First-principles data

We ran r2SCAN+rVV10 on GaTe monolayer supported on NiTe₂ and found that its rigid work of separation is 0.248 J m-2, its height of the monolayer above the substrate surface is 3.664 Å, its WF of the contact is 4.657 eV and its ΔE_vac on adding the sheet is -0.249 eV. When the GaAs–ZnMgSe (Zn fraction 0.6875) heterointerface on a (110) GaAs substrate is calculated with HSE06 with spin–orbit coupling, the VBO (GaAs relative to Zn₀.₆₈₇₅Mg₀.₃₁₂₅Se) is 1.168 eV, the theoretical Eg(GaAs) is 1.304 eV and the theoretical Eg(Zn₀.₆₈₇₅Mg₀.₃₁₂₅Se) is 2.597 eV.